Simulation summary

[r2SCAN+rVV10] unsupported (111) nanosheet comprising 5 cationic layers of orthorhombic Pca21-Hf₀.₅Zr₀.₅O₂, 3 H₂O adsorbed per side and 1 H⁺ moved to the negative side from the positive side for every 45 Å², alternately stacked Hf and Zr planes, polar direction parallel to c (remark: not checked against measurements): spacing between cation layers 1 and 2 (counted from the polarization's positive face) = 2.960 Å, spacing between cation layers 2 and 3 (counted from the polarization's positive face) = 2.949 Å, spacing between cation layers 3 and 4 (counted from the polarization's positive face) = 2.948 Å, spacing between cation layers 4 and 5 (counted from the polarization's positive face) = 2.942 Å
[r2SCAN+rVV10] isolated slab with 12 metal-atom layers built from bulk P21/c ZrO₂ in the (100) orientation, nothing adsorbed on either face (remark: not checked against measurements): spacing between cation layers 1 and 2 (counted from the surface, mean of both faces) = 2.214 Å, spacing between cation layers 2 and 3 (counted from the surface, mean of both faces) = 2.808 Å, spacing between cation layers 3 and 4 (counted from the surface, mean of both faces) = 2.260 Å, spacing between cation layers 4 and 5 (counted from the surface, mean of both faces) = 2.803 Å, spacing between cation layers 5 and 6 (counted from the surface, mean of both faces) = 2.262 Å, spacing between cation layers 6 and 7 (counted from the surface, mean of both faces) = 2.801 Å
[r2SCAN+rVV10] a free-standing (010) film of 5 cation layers cut from polar orthorhombic (Pca21) HfO2, polar axis c, bare (remark: not checked against measurements; it may have no barrier to the lower form; only metastable): spacing between cation layers 1 and 2 (counted from the face with the higher vacuum level) = 2.253 Å, spacing between cation layers 2 and 3 (counted from the face with the higher vacuum level) = 2.690 Å, spacing between cation layers 3 and 4 (counted from the face with the higher vacuum level) = 2.511 Å, spacing between cation layers 4 and 5 (counted from the face with the higher vacuum level) = 2.633 Å